LiTl2MoF6 [Fm-3m] / r2SCAN+U / elastic stiffness C11: 66.3 GPa / elastic stiffness C12: 45.1 GPa / elastic stiffness C44: 26.0 GPa
β-CeZnPO / r2SCAN / elastic stiffness C11: 186 GPa / elastic stiffness C12: 66.7 GPa / elastic stiffness C13: 49.5 GPa / elastic stiffness C33: 168 GPa / elastic stiffness C44: 48.7 GPa / elastic stiffness C14: 3.5 GPa